Computed values

According to r2SCAN, Sr2Sn3O8 (C2/m) has an rms vibrational amplitude of strontium along a single axis at T = 0 K of 0.039 Å, an rms vibrational amplitude of tin along a single axis at T = 0 K of 0.031 Å and an rms vibrational amplitude of oxygen along a single axis at T = 0 K of 0.055 Å. According to r2SCAN+rVV10, Sr5Bi2O2 (P4/mmm) has an rms vibrational amplitude of strontium along a single axis at T = 0 K of 0.045 Å, an rms vibrational amplitude of bismuth along a single axis at T = 0 K of 0.036 Å and an rms vibrational amplitude of oxygen along a single axis at T = 0 K of 0.063 Å. At the r2SCAN level, α-Zr5Si4 shows an rms vibrational amplitude of zirconium along a single axis at T = 0 K of 0.034 Å and an rms vibrational amplitude of silicon along a single axis at T = 0 K of 0.047 Å. According to r2SCAN+U, hexagonal MnScO3 has an rms vibrational amplitude of manganese along a single axis at T = 0 K of 0.039 Å, an rms vibrational amplitude of scandium along a single axis at T = 0 K of 0.041 Å and an rms vibrational amplitude of oxygen along a single axis at T = 0 K of 0.053 Å. According to r2SCAN, V6C5 (P3112) has an rms vibrational amplitude of vanadium along a single axis at T = 0 K of 0.035 Å and an rms vibrational amplitude of carbon along a single axis at T = 0 K of 0.049 Å. According to r2SCAN, SrZn2Ti2O7 (Imm2) has an rms vibrational amplitude of strontium along a single axis at T = 0 K of 0.040 Å, an rms vibrational amplitude of zinc along a single axis at T = 0 K of 0.044 Å, an rms vibrational amplitude of titanium along a single axis at T = 0 K of 0.039 Å and an rms vibrational amplitude of oxygen along a single axis at T = 0 K of 0.058 Å. At the r2SCAN level, barringerite (Fe2P) shows an rms vibrational amplitude of iron along a single axis at T = 0 K of 0.040 Å and an rms vibrational amplitude of phosphorus along a single axis at T = 0 K of 0.044 Å. According to r2SCAN, Zn2SnSiP4 (I-4) has an rms vibrational amplitude of zinc along a single axis at T = 0 K of 0.046 Å, an rms vibrational amplitude of tin along a single axis at T = 0 K of 0.037 Å, an rms vibrational amplitude of silicon along a single axis at T = 0 K of 0.048 Å and an rms vibrational amplitude of phosphorus along a single axis at T = 0 K of 0.047 Å. According to r2SCAN, PtGeSe (Pca21) has an rms vibrational amplitude of platinum along a single axis at T = 0 K of 0.027 Å, an rms vibrational amplitude of germanium along a single axis at T = 0 K of 0.036 Å and an rms vibrational amplitude of selenium along a single axis at T = 0 K of 0.035 Å. According to r2SCAN, Al2CO (Pna21) has an rms vibrational amplitude of aluminum along a single axis at T = 0 K of 0.045 Å, an rms vibrational amplitude of carbon along a single axis at T = 0 K of 0.051 Å and an rms vibrational amplitude of oxygen along a single axis at T = 0 K of 0.051 Å. At the r2SCAN level, Er3Cu4Si4 (Immm) shows an rms vibrational amplitude of erbium along a single axis at T = 0 K of 0.031 Å, an rms vibrational amplitude of copper along a single axis at T = 0 K of 0.045 Å and an rms vibrational amplitude of silicon along a single axis at T = 0 K of 0.048 Å. At the r2SCAN level, antifluorite Ca2Si shows an rms vibrational amplitude of calcium along a single axis at T = 0 K of 0.055 Å and an rms vibrational amplitude of silicon along a single axis at T = 0 K of 0.056 Å. According to r2SCAN, Ca3MoO6 (P21/c) has an rms vibrational amplitude of calcium along a single axis at T = 0 K of 0.049 Å, an rms vibrational amplitude of molybdenum along a single axis at T = 0 K of 0.032 Å and an rms vibrational amplitude of oxygen along a single axis at T = 0 K of 0.060 Å. At the r2SCAN+U level, VO2(A) (P4/ncc) shows an rms vibrational amplitude of vanadium along a single axis at T = 0 K of 0.037 Å and an rms vibrational amplitude of oxygen along a single axis at T = 0 K of 0.057 Å. According to r2SCAN, SrO2 (C2/c) has an rms vibrational amplitude of strontium along a single axis at T = 0 K of 0.040 Å and an rms vibrational amplitude of oxygen along a single axis at T = 0 K of 0.063 Å. According to r2SCAN, La2ScVS6 (P21/c) has an rms vibrational amplitude of lanthanum along a single axis at T = 0 K of 0.039 Å, an rms vibrational amplitude of scandium along a single axis at T = 0 K of 0.046 Å, an rms vibrational amplitude of vanadium along a single axis at T = 0 K of 0.044 Å and an rms vibrational amplitude of sulfur along a single axis at T = 0 K of 0.052 Å. According to r2SCAN, Zr2Pt2AlSb (I-42d) has an rms vibrational amplitude of zirconium along a single axis at T = 0 K of 0.033 Å, an rms vibrational amplitude of platinum along a single axis at T = 0 K of 0.029 Å, an rms vibrational amplitude of aluminum along a single axis at T = 0 K of 0.050 Å and an rms vibrational amplitude of antimony along a single axis at T = 0 K of 0.033 Å. At the r2SCAN level, LaRu2Al2B (P4/mmm) shows an rms vibrational amplitude of lanthanum along a single axis at T = 0 K of 0.035 Å, an rms vibrational amplitude of ruthenium along a single axis at T = 0 K of 0.032 Å, an rms vibrational amplitude of aluminum along a single axis at T = 0 K of 0.049 Å and an rms vibrational amplitude of boron along a single axis at T = 0 K of 0.058 Å. At the r2SCAN level, SrLa2ZrO6 (R3) shows an rms vibrational amplitude of strontium along a single axis at T = 0 K of 0.039 Å, an rms vibrational amplitude of lanthanum along a single axis at T = 0 K of 0.034 Å, an rms vibrational amplitude of zirconium along a single axis at T = 0 K of 0.034 Å and an rms vibrational amplitude of oxygen along a single axis at T = 0 K of 0.060 Å. At the r2SCAN level, SrCuScS3 (Cmcm) shows an rms vibrational amplitude of strontium along a single axis at T = 0 K of 0.046 Å, an rms vibrational amplitude of copper along a single axis at T = 0 K of 0.049 Å, an rms vibrational amplitude of scandium along a single axis at T = 0 K of 0.047 Å and an rms vibrational amplitude of sulfur along a single axis at T = 0 K of 0.050 Å. At the r2SCAN level, NbMnSi (P-62m) shows an rms vibrational amplitude of niobium along a single axis at T = 0 K of 0.033 Å, an rms vibrational amplitude of manganese along a single axis at T = 0 K of 0.039 Å and an rms vibrational amplitude of silicon along a single axis at T = 0 K of 0.044 Å. At the r2SCAN level, Ag2ZnSiS4 (Pc) shows an rms vibrational amplitude of silver along a single axis at T = 0 K of 0.054 Å, an rms vibrational amplitude of zinc along a single axis at T = 0 K of 0.050 Å, an rms vibrational amplitude of silicon along a single axis at T = 0 K of 0.048 Å and an rms vibrational amplitude of sulfur along a single axis at T = 0 K of 0.053 Å. At the r2SCAN+rVV10 level, PbHfS3 (Pnma) shows an rms vibrational amplitude of lead along a single axis at T = 0 K of 0.042 Å, an rms vibrational amplitude of hafnium along a single axis at T = 0 K of 0.035 Å and an rms vibrational amplitude of sulfur along a single axis at T = 0 K of 0.051 Å. According to r2SCAN+rVV10, PdH2S4O14 (P21/c) has an rms vibrational amplitude of palladium along a single axis at T = 0 K of 0.040 Å, an rms vibrational amplitude of hydrogen along a single axis at T = 0 K of 0.136 Å, an rms vibrational amplitude of sulfur along a single axis at T = 0 K of 0.047 Å and an rms vibrational amplitude of oxygen along a single axis at T = 0 K of 0.067 Å.